DFT results

Within DFT-r2SCAN, V_Al[0] (site 3 of 3) in GaAl₅As₆ (P2, no. 3) (vs. pure elements, 24 atoms/cell) is found to have a formation energy of 4.35 eV. Within DFT-r2SCAN, a neutral In interstitial in Hf9TiIn2 (P4/mmm) (24-atom cell, from the pure elements) is found to have a formation energy of 2.62 eV.